Calculated properties

hybrid DFT (HSE06) run on monoclinic Ag₄IrPt₇Zr₄ [C2/m], near configuration finished: density of electronic states g(E) within roughly 0.4 eV on either side of the Fermi level = 0.311 states/eV per atom
PBEsol+SOC run on bcc Fe [Im-3m], (110) surface, 5.9 Å film finished: work function φ = 5.0 eV; vs lab value: work function = 5.05 eV (bcc, single crystal, (110) face)
WC run on In5GaP4Sb2 [Pm], Pb substituting for In (site 1 of 5), 1 in 10 finished: computed E_gap (HOMO-LUMO) = 0.000 eV
HISS run on La2PdCu3As4 [P-4m2], Ba substituting for La, 1 in 8 finished: density of electronic states g(E) within roughly 0.4 eV on either side of the Fermi level = 0.253 states/eV per atom
DFT (LDA) run on monoclinic Ga₂S₂Te (010) surface [Cc], 13.9 Å thick film (remark: doubtful: it includes the strain energy of another functional's geometry) finished: surface energy per unit area = 0.6 J/m^2
DFT (PBEsol) run on stibnite Sb2S3 [Pnma], Pt substituting for Sb (3-fold site), 1 in 16 finished: computed widest band gap in the vicinity of the Fermi level = 0.828 eV, computed E_gap (HOMO-LUMO) = 0.000 eV; vs lab value: undoped Sb2S3 (antimonite, Pnma): band gap = 1.7 eV
optPBE-vdW run on Tl4ZrS4 [C2/m], Ca substituting for Tl (4-fold site), 1 in 12 (remark: doubtful: it includes the strain energy of another functional's geometry) finished: energy of substitution = -1.7 eV
RS-DDH run on tetragonal Cs₂SnTe₄Zn [I4̄2m] finished: computed bandgap energy = 2.0 eV
LAK run on monoclinic AsAuSn (100) surface [C2], 16.7 Å thick film (remark: doubtful: it includes the strain energy of another functional's geometry) finished: surface energy per unit area = 0.5 J/m^2
r²SCAN+rVV10 run on tetragonal C₂LaRh [P4₁], Ni_{Rh} defect, 1 in every 8 substituted finished: energy of substitution = 0.3 eV
AM05 run on monoclinic Co₃Ni₆Pd (010) surface [P2₁/m], 7.0 Å thick film (remark: doubtful: it includes the strain energy of another functional's geometry) finished: surface energy per unit area = 2.9 J/m^2
optB88-vdW run on Ir2Rh [P-3m1], (10-11) surface, 11.0 Å film finished: computed bandgap energy = 0.0 eV
DFT (r2SCAN) run on trigonal ordered BeCd₀.₂₅Zn₀.₇₅Te₂ [P3m1] finished: computed widest band gap in the vicinity of the Fermi level = 1.735 eV, computed E_gap (HOMO-LUMO) = 1.735 eV
PBEsol+DMFT run on tetragonal MgNiSi (100) surface [P4/nmm], 5.8 Å thick film finished: highest long-lived on-site d-electron moment in the paramagnetic (PM) phase = 0.053 Bohr magnetons, largest equal-time local magnetic moment of any d shell = 0.949 Bohr magnetons, quasiparticle mass renormalization = 1.093
hybrid DFT (HSE06) run on triclinic AsLa₆Sb₂Te₃ [P1̄] finished: density of electronic states g(E) within roughly 0.4 eV on either side of the Fermi level = 0.348 states/eV per atom
hybrid DFT (HSE06) run on beta-iron disilicide, Cr_{Fe} defect (site 2 of 2), 1 in every 8 substituted finished: energy of substitution = 1.2 eV